Computed values

cubic Ti4Ta7WRe3Al (space group Fm-3m) by GGA-PBEsol → calculated density 14.24 g/cm3, energy relative to competing phases 139 meV atom⁻¹, DOS at E_F 1.31 per eV per atom